First-principles data

With r²SCAN ΔSCF on r²SCAN+rVV10 geometries, we obtain for an F atom (bonded to Mo; F-Mo 1.83 Å; one of 2 alike) of intact adsorbed MoF6 on hydroxyl-covered monoclinic HfO2(-111) with OH densities of 2.3 nm⁻² (terminal) and 2.3 nm⁻² (bridging) (coverage 0.76 per nm²) (remark: its lab check passed, but had no case like this; partly dissociated, with a bond stretched by over 18%) a core-level F 1s binding energy (from the vacuum level of the adsorbate-free surface, calibrated to one measured line) of 690.05 eV.

With PBEsol ΔSCF on r²SCAN+rVV10 geometries, we obtain for a surface F atom (bonded to 3 Al; 2.3 Å below the surface's top heavy atom; one of 7 alike) of fluorinated α-Al2O3(0001), with 5.1 terminal F and 5.1 bridging F per nm² (remark: its lab check passed, but had no case like this) a core-level F 1s binding energy (from the vacuum level, calibrated to one measured line) of 695.30 eV.